A surface Zn atom (bonded to 4 O, and to O of the adsorbate; 1.1 Å below the adsorbate-free surface's top heavy atom; one of 4 alike) beside reacted HCOOH (split into OH (on Zn) and CHO (on O and Zn)) on hydroxylated wurtzite ZnO(0001) (5.6 bridging OH/nm²) (adsorbate coverage of 0.92 per nm²) was studied in PBEsol ΔSCF on r2SCAN+rVV10 geometries (remark: the slab has an unscreened polarization field; the slab's own field lowers the top's lines by roughly 0.2 eV against the substrate's; its calibration, in a metal, may not carry over; other products may be lower), where its Zn 2p3/2 binding energy (referenced to the vacuum level of the adsorbate-free surface, calibrated to one measured line) equals 1024.15 eV.